| formula | symmetry | case | functional | remark | result | expt. |
|---|---|---|---|---|---|---|
| PtS | P42/mmc | Sn substituting for S, 1 in 16 | DFT-HSE06 | - | calculated widest band gap in the vicinity of the Fermi level 0.478 eV; calculated HOMO-LUMO gap 0.451 eV; net μ_spin per cell 2 μB; maximum local spin moment 0.309 μB | undoped PtS (P42/mmc): band gap = 0.64 eV (thermal gap) |
| AlGa2AsTe3(010) | Cm, No. 8 | t_film = 6.1 Å | DFT-PBEsol | - | E_surf 0.48 J/m^2 | - |
| Rb2PdO2 | Cmc21 | (010) surface, 16.8 Å film | DFT-HSE06 | - | electron affinity 1.35 eV | - |
| Al3Ag3Co2(010) | Cm, No. 8 | t_film = 5.7 Å | DFT-PBEsol | - | net spin moment 0.15 Bohr magnetons per atom | - |
| In4S2SeTe3 | Imm2, No. 44 | - | DFT-HSE06 | - | N(E) within ~0.4 eV of E_F 0.259 states/eV per atom | - |
| Al2InN2P | Cm, No. 8 | neutral point defect V_{P} (next to 4 Al), 36-site supercell, all Δμ = 0 relative to the elemental phases | r2SCAN+rVV10 | - | formation enthalpy 3.45 eV | - |
| ZnPdLaGe2 | I-4m2, No. 119 | point defect Ga_{Zn}, 1/5 substitution | DFT-HSE06 | - | N(E) within ~0.4 eV of E_F 0.181 states/eV per atom | - |
| TiSn3S6Se2 | R-3m | Sb substituting for Se, 1 in 4 | MACE-MPA-0+D3(BJ) (machine-learned potential) | - | substitutional energy 1.11 eV | - |
| TaSSe | - | point defect Br_{S} in a sheet, 1/12 substitution | DFT-r2SCAN | - | substitutional energy -0.46 eV | - |
| Re3CdGe2 | P6/mmm | - | DFT-HSE06 | - | bulk elastic modulus 204 GPa | - |
| Ga2ZnCoSc4 | R-3m, No. 166 | neutral point defect Zn_{Co}, 32-site supercell, all Δμ = 0 relative to the elemental phases | MACE-MPA-0 (machine-learned potential) | - | formation enthalpy -0.18 eV | - |
| scandium oxybromide (ScOBr) | - | neutral point defect V_{Br} in a sheet, 24-site supercell, all Δμ = 0 relative to the elemental phases | SevenNet-0 (machine-learned potential) | - | formation enthalpy 2.43 eV | - |
| Ru2Co | P-6m2 | (11-20) surface, 7.9 Å film | PET-OMat-S (machine-learned potential) | - | E_surf 2.87 J/m^2 | - |
| B4AlSb2PAs2 | Imm2, No. 44 | - | SCAN | - | calculated band gap E_g 0.85 eV | - |
| WCuBa2O6 | I4/mmm, No. 139 | neutral point defect V_{Ba}, supercell size: 30 atoms | DFT-r2SCAN | doubtful: the moment doesn't fit the electron count, so bands are partly filled on this k-mesh | net μ_spin per cell 4.639 μB; maximum local spin moment 0.912 μB | - |
| ZnCdSe2(11-20) | R3m, No. 160 | t_film = 4.1 Å | DFT-r2SCAN | - | ionisation energy 6.06 eV | - |
| CoTa5 | P2/m, No. 10 | - | DFT-PBEsol | doubtful: it relaxed to a cell whose proportions differ from the given one's by over 8% | net spin moment 0.09 Bohr magnetons per atom | - |
| Ag5MgCa(100) | I-4m2, No. 119 | t_film = 7.1 Å | DFT-r2SCAN | doubtful | N(E) within ~0.2 eV of E_F 0.284 states/eV per atom | - |
| Zn2HgCdS4 | I-4, No. 82 | neutral point defect V_{Cd}, supercell size: 32 atoms | DFT-PBEsol | doubtful: the moment doesn't fit the electron count, so bands are partly filled on this k-mesh | net μ_spin per cell 0.880 μB; maximum local spin moment 0.097 μB | - |
| ZnCuAgSiTe4 | I-4, No. 82 | point defect Ge_{Si}, 1/4 substitution | DFT-r2SCAN | - | substitutional energy 0.03 eV | - |
| Al2Cu2PtRu3 | Fmmm, No. 69 | - | DFT-r2SCAN | - | V/N 13.1 Å³ per atom | - |
| 1T-TiS2 | P-3m1 | V substituting for Ti, 1 in 9 | r2SCAN+D3(BJ) | - | substitutional energy 1.72 eV | - |
| PdPt4Fe(110) | P4/mmm, No. 123 | t_film = 5.8 Å | PBEsol+DMFT | - | highest long-lived on-site d-electron moment in the paramagnetic (PM) phase 2.893 μB; largest instantaneous d-electron local moment 3.032 μB | - |
| MoVTa4(101) | P4/mmm, No. 123 | t_film = 12.1 Å | DFT-PBEsol | - | E_surf 3.10 J/m^2 | - |
| Al2CuAu4Mg | R-3m, No. 166 | - | PET-OMAD-S (machine-learned potential) | - | V/N 15.6 Å³ per atom | - |
| Cs3PS3 | R3m | neutral Li interstitial, 56-atom cell | DFT-PBEsol | - | calculated HOMO-LUMO gap 0.544 eV | - |
| SnW3S7Se | P3m1, No. 156 | point defect Bi_{S} (site 7 of 7), 1/21 substitution | r2SCAN+rVV10 | - | substitutional energy 2.93 eV | - |
| Sn5GeSi5C | Cm, No. 8 | - | DFT-r2SCAN | - | ΔH_f 0.33 eV per atom | - |
| Hf2Zr2SnS10 | C2/m | sheet, 1 layer | DFT (LDA) | doubtful: it includes the strain energy of another functional's geometry | ΔH_f -1.46 eV per atom | - |
| Au2Zr3Hf | P4mm, No. 99 | - | r2SCAN+rVV10+SOC | doubtful: it includes the strain energy of another functional's geometry | ΔH_f -0.48 eV per atom | - |
| D022 VAl3 | I4/mmm | Ru substituting for Al (site 2 of 2), 1 in 27 | DFT-PBEsol | - | N(E) within ~0.4 eV of E_F 0.519 states/eV per atom | - |
| In4ZnCa5(110) | P4/mmm, No. 123 | t_film = 10.7 Å | DFT-PBEsol | doubtful: the cells may differ in a second way, such as a distortion that only some of them made, so their differences needn't come from the stated change | E_surf 0.71 J/m^2 | - |